Calculated properties

r²SCAN+rVV10 with HSE06 band edges gives cubic AlP(110) on a rhombohedral RbTmO2(10-14) substrate, fit 2 (remark: 4f levels left out) a hole barrier from AlP into RbTmO2 of 1.54 eV and an electron barrier from RbTmO2 into AlP of -1.31 eV.
r²SCAN+rVV10 with HSE06 band edges gives stannite-type Cu2CdSnTe4(101) on a hexagonal ZnO(11-20) substrate a hole barrier from Cu2CdSnTe4 into ZnO of 1.47 eV and an electron barrier from ZnO into Cu2CdSnTe4 of -0.543 eV.
r²SCAN+rVV10 with HSE06 band edges gives I4/mmm Sr2TiO4(001) on Pa-3 RuTe2(100) a hole barrier from Sr2TiO4 into RuTe2 of -0.208 eV and an electron barrier from RuTe2 into Sr2TiO4 of 2.63 eV.
r²SCAN+rVV10 with HSE06 band edges predicts that cubic BaO(100) on a tetragonal ZnSnP2(110) substrate, fit 2 has a hole barrier from BaO into ZnSnP2 of -0.579 eV and an electron barrier from ZnSnP2 into BaO of 0.930 eV.
r²SCAN+rVV10 with HSE06 band edges predicts that orthorhombic K2Se3(100) on a rhombohedral NaHoS2(0001) substrate, fit 2 (remark: 4f levels left out) has a hole barrier from K2Se3 into NaHoS2 of -0.896 eV and an electron barrier from NaHoS2 into K2Se3 of -2.52 eV.
r²SCAN+rVV10 with HSE06 band edges gives layered hexagonal MgMoN2(10-10) on a rhombohedral CuRhO2(11-20) substrate a hole barrier from MgMoN2 into CuRhO2 of 0.981 eV and an electron barrier from CuRhO2 into MgMoN2 of -0.0311 eV.
r²SCAN+rVV10 with HSE06 band edges predicts that rhombohedral RbTmS2(0001) on a chalcopyrite CaGeN2(110) substrate (remark: 4f levels left out) has a hole barrier from RbTmS2 into CaGeN2 of -1.27 eV and an electron barrier from CaGeN2 into RbTmS2 of -2.10 eV.
r²SCAN+rVV10 with HSE06 band edges gives γ-KNO3(11-20) on a tetragonal CuGaSe2(101) substrate a hole barrier from KNO3 into CuGaSe2 of -3.77 eV and an electron barrier from CuGaSe2 into KNO3 of -0.0760 eV.